First-principles data

| formula | space group | case | measured | functional | remark | result |
|---|---|---|---|---|---|---|
| Sc4MgC2Se | P-6m2 | - | - | DFT-r2SCAN | - | total magnetic moment per atom 0.00 μ_B/atom |
| ordered Ba<sub>0.5</sub>Sr<sub>0.5</sub>O | R-3m, rhombohedral | Cl<sub>O</sub> center, defect formation energy minimized over growth conditions | - | r²SCAN with HSE06 band edges | further charges may be stable | defect formation energy at mid-gap -0.43 eV |
| YScO3 | Ibca | interstitial Sc, in the growth that favours it most | - | r²SCAN with HSE06 band edges | - | defect formation energy at mid-gap -1.31 eV |
| MgSiAs<sub>2</sub>(101) [I-42d]/ZnSnP<sub>2</sub>(101) [I-42d] heterojunction, fit 2 | - | - | - | r²SCAN+rVV10 with HSE06 band edges | not checked against measurements | valence band step from the substrate to the film -0.15 eV; conduction band step from the substrate to the film -0.11 eV |
| Cu<sub>2</sub>Au<sub>2</sub>Ga | C2/c, monoclinic | - | - | DFT-r2SCAN | - | Au-site V<sub>zz</sub> -11.9 ×10²¹ V/m²; electric field gradient asymmetry η at the gold nucleus 0.55 |
| NbRu<sub>2</sub>P<sub>12</sub> | C2/c, monoclinic | - | - | DFT-r2SCAN | - | elastic stiffness constant C<sub>15</sub> 20.3 GPa; elastic stiffness constant C<sub>35</sub> -4.4 GPa |
| CaAlF<sub>6</sub> | Fm-3m, cubic | - | - | DFT-HSE06 | - | size of the largest magnetic moment inside any fluorine atomic sphere 0.17 Bohr magnetons |
| Mg<sub>3</sub>Nb<sub>2</sub>O<sub>8</sub> | Cmce, orthorhombic | W<sub>Nb</sub> center | - | r²SCAN with HSE06 band edges | - | ZPL position for hole capture by a center of charge 0 4.53 eV; E<sub>rel</sub> (h⁺ capture at q = 0) 1.40 eV; mean phonon energy of the q → q + 1 hole-capture transition with q = 0 73 meV; HR factor S, lower limit (h⁺ capture, charge state 0) 19.1; classical activation barrier to radiationless hole capture at a centre of charge 0 1.75 eV; PL peak position for radiative hole capture by the 0 charge state 3.13 eV |
| Au<sub>2</sub>Bi | I4/mmm, tetragonal | - | - | DFT-r2SCAN | - | Au-site V<sub>zz</sub> 3.63 ×10²¹ V/m²; electric field gradient asymmetry η at the gold nucleus 0.00; magnitude of the Au quadrupole coupling constant 48.0 MHz; highest nuclear quadrupole resonance frequency of gold 24.0 MHz |
| WC(10-10) [P-6m2]/PbSe(100) [Fm-3m] interface | - | - | - | r²SCAN+rVV10 with HSE06 band edges | this method failed a lab check: a barrier's change between two metals on one substrate | Φ<sub>Bn</sub> 0.02 eV; Φ<sub>Bp</sub> 0.13 eV |
| AgCu2MnS4 | I-42m | - | - | r²SCAN + SOC | - | orbital contribution to the Mn magnetic moment with spins oriented along the c axis 0.003 Bohr magnetons; m<sub>orb</sub>(Ag) for M ∥ a 0.016 Bohr magnetons |
| amorphous Co67Hf19Ni9Al5 | - | - | - | DFT-r2SCAN | a learned potential made the glass; the density missed its lab check | mean coordination by solid-angle shells 12.190; mean bond length by solid-angle shells 2.623 Å |
| Ti5NbIr2 | P-4m2 | - | - | DFT-r2SCAN | - | magnitude of the Ir quadrupole coupling constant 86.1 MHz; highest nuclear quadrupole resonance frequency of iridium 43.0 MHz |
| NbVIr<sub>2</sub> | P4/mmm, tetragonal | - | - | DFT-r2SCAN | - | Ir-site V<sub>zz</sub> 7.41 ×10²¹ V/m²; electric field gradient asymmetry η at the iridium nucleus 0.07; magnitude of the Ir quadrupole coupling constant 146 MHz; highest nuclear quadrupole resonance frequency of iridium 73.1 MHz |
| La<sub>5</sub>AuAl<sub>19</sub> | I4mm, tetragonal | Au-197 Mossbauer data | - | DFT-r2SCAN | - | quadrupole splitting ΔE<sub>Q</sub> of Au 0.15 mm/s |
| ZnH<sub>2</sub>Se<sub>2</sub>O<sub>8</sub> | P2<sub>1</sub>/c, monoclinic | at T = 300 K | - | DFT-r2SCAN | - | lattice thermal conductivity κ<sub>L</sub> of an individual 100 nm crystallite along the a axis 1.6 W/m·K; κ<sub>L</sub> along c in a single 100 nm grain 1.1 W/m·K |
| NiPd<sub>4</sub>Au<sub>3</sub> | I4/mmm, tetragonal | - | - | r²SCAN + SOC | - | nickel orbital moment m<sub>orb</sub> for the [0 1 0.14] spin direction 0.080 Bohr magnetons; palladium orbital moment m<sub>orb</sub> for the [0 1 0.14] spin direction 0.010 Bohr magnetons; m<sub>orb</sub>(Ni) for M ∥ a 0.078 Bohr magnetons |
| AgAuSbTe3 | P21/m | 197Au Mössbauer spectrum | - | r²SCAN+rVV10 | - | quadrupole splitting ΔE<sub>Q</sub> of Au -3.01 mm/s; Au-site V<sub>zz</sub> -25.1 ×10²¹ V/m²; electric field gradient asymmetry η at the gold nucleus 0.90 |
| PdIn6Sn2 | Amm2 | - | - | DFT-r2SCAN | - | hull distance 61 meV atom⁻¹ |
| La<sub>3</sub>GaO<sub>6</sub> | Cmc2<sub>1</sub>, orthorhombic | Ga<sub>i</sub> center | - | DFT-HSE06 | further charges may be stable | trap level E<sub>t</sub> − E<sub>v</sub> (+/-) 4.09 eV; trap depth E<sub>c</sub> − E<sub>t</sub> (+/-) 1.39 eV; trap level E<sub>t</sub> − E<sub>v</sub> (-/2-) 4.26 eV; trap depth E<sub>c</sub> − E<sub>t</sub> (-/2-) 1.22 eV |
| Eu5Re2O12 | C2/m | - | - | DFT-r2SCAN | - | average Bader charge of Eu 1.97 e; average Bader charge of Re 2.50 e; average Bader charge of O -1.24 e |
| NiPdTe | Pnma, orthorhombic | - | - | DFT-r2SCAN | - | lowest-energy plasmon 16.70 eV |
| CuCoPtS<sub>4</sub> | Imma, orthorhombic | mobile electrons | - | HSE06 + SOC | - | Seebeck coefficient at 600 K and a carrier concentration of 1e+18 cm⁻³ -628 μV/K; Seebeck coefficient at 600 K and a carrier concentration of 1e+19 cm⁻³ -430 μV/K; Seebeck coefficient at 600 K and a carrier concentration of 1e+20 cm⁻³ -242 μV/K; Seebeck coefficient at 600 K and a carrier concentration of 1e+21 cm⁻³ -97 μV/K |
| tau-MnAl | P4/mmm, tetragonal | - | MnAl (phase not stated): magnetic anisotropy constant 1.7 MJ/m³ (298 K) | r²SCAN + SOC | - | MAE/V -0.19 MJ/m³; magneto-crystalline anisotropy energy E<sub>MCA</sub> -0.032 meV per magnetic atom |